First-principles data

According to a collision-limit estimate on ωB97M-V//PBE0-D3(BJ), the gas-phase reaction CoBr2 → CoBr + Br (remark: not checked against measurements; unsure, as CCSD(T) disagrees) has a log10 of the upper limit to the high-pressure-limit rate constant (s⁻¹) at 200 °C of -21.0, a log10 of the upper limit to the high-pressure-limit rate constant (s⁻¹) at 300 °C of -14.5 and a log10 of the upper limit to the high-pressure-limit rate constant (s⁻¹) at 400 °C of -9.9.
According to a collision-limit estimate on ωB97M-V//PBE0-D3(BJ), the gas-phase reaction [ZnCl(NH2)]2 → 2 ZnCl(NH2) (remark: not checked against measurements) has a log10 of the upper limit to the high-pressure-limit rate constant (s⁻¹) at 200 °C of 1.4, a log10 of the upper limit to the high-pressure-limit rate constant (s⁻¹) at 300 °C of 4.6 and a log10 of the upper limit to the high-pressure-limit rate constant (s⁻¹) at 400 °C of 6.8.
According to a collision-limit estimate on ωB97M(2)//PBE0-D3(BJ), the gas-phase reaction AlF2Cl → AlF2 + Cl (remark: not checked against measurements) has a log10 of the upper limit to the high-pressure-limit rate constant (s⁻¹) at 200 °C of -36.0, a log10 of the upper limit to the high-pressure-limit rate constant (s⁻¹) at 300 °C of -26.8 and a log10 of the upper limit to the high-pressure-limit rate constant (s⁻¹) at 400 °C of -20.3.
At the a collision-limit estimate on r²SCAN-D4//PBE0-D3(BJ) level, the gas-phase reaction Ti(MeCp)(OEt)3 → Ti(MeCp)(OEt)2 + OEt (remark: not checked against measurements) shows a log10 of the upper limit to the high-pressure-limit rate constant (s⁻¹) at 200 °C of -19.1, a log10 of the upper limit to the high-pressure-limit rate constant (s⁻¹) at 300 °C of -12.1 and a log10 of the upper limit to the high-pressure-limit rate constant (s⁻¹) at 400 °C of -7.2.
According to a collision-limit estimate on ωB97M-V//PBE0-D3(BJ), the gas-phase reaction Cu(OH) → Cu + OH (remark: not checked against measurements) has a log10 of the upper limit to the high-pressure-limit rate constant (s⁻¹) at 200 °C of -19.0, a log10 of the upper limit to the high-pressure-limit rate constant (s⁻¹) at 300 °C of -12.9 and a log10 of the upper limit to the high-pressure-limit rate constant (s⁻¹) at 400 °C of -8.7.
At the a collision-limit estimate on ωB97M-V//PBE0-D3(BJ) level, the gas-phase reaction ZrCl4(PH3) → ZrCl4 + PH3 (remark: not checked against measurements) shows a log10 of the upper limit to the high-pressure-limit rate constant (s⁻¹) at 200 °C of 12.6.
According to a collision-limit estimate on PBE0-D3(BJ), the gas-phase reaction SnCl3(SMe) → SnCl3 + SMe (remark: not checked against measurements) has a log10 of the upper limit to the high-pressure-limit rate constant (s⁻¹) at 200 °C of -10.1, a log10 of the upper limit to the high-pressure-limit rate constant (s⁻¹) at 300 °C of -5.1 and a log10 of the upper limit to the high-pressure-limit rate constant (s⁻¹) at 400 °C of -1.6.
According to a collision-limit estimate on PBE0-D3(BJ), the gas-phase reaction GeMe3(NH2) → GeMe3 + NH2 (remark: not checked against measurements) has a log10 of the upper limit to the high-pressure-limit rate constant (s⁻¹) at 200 °C of -21.5, a log10 of the upper limit to the high-pressure-limit rate constant (s⁻¹) at 300 °C of -14.7 and a log10 of the upper limit to the high-pressure-limit rate constant (s⁻¹) at 400 °C of -9.9.
According to a collision-limit estimate on ωB97M-V//PBE0-D3(BJ), the gas-phase reaction [AlMe2(OMe)]2 → 2 AlMe2(OMe) (remark: not checked against measurements) has a log10 of the upper limit to the high-pressure-limit rate constant (s⁻¹) at 200 °C of -6.5, a log10 of the upper limit to the high-pressure-limit rate constant (s⁻¹) at 300 °C of -1.9 and a log10 of the upper limit to the high-pressure-limit rate constant (s⁻¹) at 400 °C of 1.3.
According to a collision-limit estimate on r²SCAN-D4//PBE0-D3(BJ), the gas-phase reaction B(allyl)Me2 → BMe2 + allyl (remark: not checked against measurements) has a log10 of the upper limit to the high-pressure-limit rate constant (s⁻¹) at 200 °C of -16.9, a log10 of the upper limit to the high-pressure-limit rate constant (s⁻¹) at 300 °C of -10.6 and a log10 of the upper limit to the high-pressure-limit rate constant (s⁻¹) at 400 °C of -6.2.
At the a collision-limit estimate on ωB97M(2)//PBE0-D3(BJ) level, the gas-phase reaction B(OH) → B + OH (remark: not checked against measurements) shows a log10 of the upper limit to the high-pressure-limit rate constant (s⁻¹) at 200 °C of -56.7, a log10 of the upper limit to the high-pressure-limit rate constant (s⁻¹) at 300 °C of -43.9 and a log10 of the upper limit to the high-pressure-limit rate constant (s⁻¹) at 400 °C of -35.0.
According to a collision-limit estimate on PBE0-D3(BJ), the gas-phase reaction Mn(EtCp)2 → Mn(EtCp) + EtCp (remark: not checked against measurements; the functionals disagree widely; a ground state's spin is unsure) has a log10 of the upper limit to the high-pressure-limit rate constant (s⁻¹) at 200 °C of -5.4, a log10 of the upper limit to the high-pressure-limit rate constant (s⁻¹) at 300 °C of -0.6 and a log10 of the upper limit to the high-pressure-limit rate constant (s⁻¹) at 400 °C of 2.8.
At the a collision-limit estimate on ωB97M(2)//PBE0-D3(BJ) level, the gas-phase reaction SiEt3 → SiEt2 + Et (remark: not checked against measurements) shows a log10 of the upper limit to the high-pressure-limit rate constant (s⁻¹) at 200 °C of -7.5, a log10 of the upper limit to the high-pressure-limit rate constant (s⁻¹) at 300 °C of -2.7 and a log10 of the upper limit to the high-pressure-limit rate constant (s⁻¹) at 400 °C of 0.6.
According to a collision-limit estimate on ωB97M-V//PBE0-D3(BJ), the gas-phase reaction BiMe2(SH) → BiMe2 + SH (remark: not checked against measurements) has a log10 of the upper limit to the high-pressure-limit rate constant (s⁻¹) at 200 °C of -9.8, a log10 of the upper limit to the high-pressure-limit rate constant (s⁻¹) at 300 °C of -5.1 and a log10 of the upper limit to the high-pressure-limit rate constant (s⁻¹) at 400 °C of -1.8.
At the a collision-limit estimate on CCSD(T)//PBE0-D3(BJ) level, the gas-phase reaction Si(OMe)3(OCH2CF3) → Si(OMe)3 + OCH2CF3 (remark: not checked against measurements) shows a log10 of the upper limit to the high-pressure-limit rate constant (s⁻¹) at 200 °C of -38.9, a log10 of the upper limit to the high-pressure-limit rate constant (s⁻¹) at 300 °C of -28.6 and a log10 of the upper limit to the high-pressure-limit rate constant (s⁻¹) at 400 °C of -21.3.
According to a collision-limit estimate on ωB97M-V//PBE0-D3(BJ), the gas-phase reaction IrBr2 → IrBr + Br (remark: not checked against measurements; spin-orbit coupling is treated only roughly) has a log10 of the upper limit to the high-pressure-limit rate constant (s⁻¹) at 200 °C of -19.1, a log10 of the upper limit to the high-pressure-limit rate constant (s⁻¹) at 300 °C of -12.8 and a log10 of the upper limit to the high-pressure-limit rate constant (s⁻¹) at 400 °C of -8.4.
At the a collision-limit estimate on PBE0-D3(BJ) level, the gas-phase reaction Cu(hfac)(PMe3) → Cu(hfac) + PMe3 (hfac: hexafluoroacetylacetonato) (remark: not checked against measurements) shows a log10 of the upper limit to the high-pressure-limit rate constant (s⁻¹) at 200 °C of -4.1, a log10 of the upper limit to the high-pressure-limit rate constant (s⁻¹) at 300 °C of -0.3 and a log10 of the upper limit to the high-pressure-limit rate constant (s⁻¹) at 400 °C of 2.5.
According to a collision-limit estimate on ωB97M(2)//PBE0-D3(BJ), the gas-phase reaction PdMe2(PMe3)2 → PdMe2(PMe3) + PMe3 (remark: not checked against measurements) has a log10 of the upper limit to the high-pressure-limit rate constant (s⁻¹) at 200 °C of 3.2, a log10 of the upper limit to the high-pressure-limit rate constant (s⁻¹) at 300 °C of 6.1 and a log10 of the upper limit to the high-pressure-limit rate constant (s⁻¹) at 400 °C of 8.1.
According to a collision-limit estimate on r²SCAN-D4//PBE0-D3(BJ), the gas-phase reaction Sc(OtBu)3 → Sc(OtBu)2 + OtBu (remark: not checked against measurements) has a log10 of the upper limit to the high-pressure-limit rate constant (s⁻¹) at 200 °C of -32.1, a log10 of the upper limit to the high-pressure-limit rate constant (s⁻¹) at 300 °C of -23.2 and a log10 of the upper limit to the high-pressure-limit rate constant (s⁻¹) at 400 °C of -16.9.
At the a collision-limit estimate on PBE0-D3(BJ) level, the gas-phase reaction GeH3Et → GeH3 + Et (remark: not checked against measurements) shows a log10 of the upper limit to the high-pressure-limit rate constant (s⁻¹) at 200 °C of -14.1, a log10 of the upper limit to the high-pressure-limit rate constant (s⁻¹) at 300 °C of -8.4 and a log10 of the upper limit to the high-pressure-limit rate constant (s⁻¹) at 400 °C of -4.3.
According to a collision-limit estimate on ωB97M(2)//PBE0-D3(BJ), the gas-phase reaction [Be(OMe)2]2 → 2 Be(OMe)2 (remark: not checked against measurements) has a log10 of the upper limit to the high-pressure-limit rate constant (s⁻¹) at 200 °C of -4.0, a log10 of the upper limit to the high-pressure-limit rate constant (s⁻¹) at 300 °C of 0.5 and a log10 of the upper limit to the high-pressure-limit rate constant (s⁻¹) at 400 °C of 3.6.
According to a collision-limit estimate on ωB97M(2)//PBE0-D3(BJ), the gas-phase reaction [Sc(nPr)3]2 → 2 Sc(nPr)3 (remark: not checked against measurements) has a log10 of the upper limit to the high-pressure-limit rate constant (s⁻¹) at 200 °C of -3.2, a log10 of the upper limit to the high-pressure-limit rate constant (s⁻¹) at 300 °C of 0.8 and a log10 of the upper limit to the high-pressure-limit rate constant (s⁻¹) at 400 °C of 3.5.
At the a collision-limit estimate on ωB97M-V//PBE0-D3(BJ) level, the gas-phase reaction [In(vinyl)Cl2]2 → 2 In(vinyl)Cl2 (remark: not checked against measurements) shows a log10 of the upper limit to the high-pressure-limit rate constant (s⁻¹) at 200 °C of 5.0, a log10 of the upper limit to the high-pressure-limit rate constant (s⁻¹) at 300 °C of 7.4 and a log10 of the upper limit to the high-pressure-limit rate constant (s⁻¹) at 400 °C of 9.2.
According to a collision-limit estimate on r²SCAN-D4//PBE0-D3(BJ), the gas-phase reaction Ga(NH2)(NMe2)2 → Ga(NH2)(NMe2) + NMe2 (remark: not checked against measurements) has a log10 of the upper limit to the high-pressure-limit rate constant (s⁻¹) at 200 °C of -10.7, a log10 of the upper limit to the high-pressure-limit rate constant (s⁻¹) at 300 °C of -5.3 and a log10 of the upper limit to the high-pressure-limit rate constant (s⁻¹) at 400 °C of -1.6.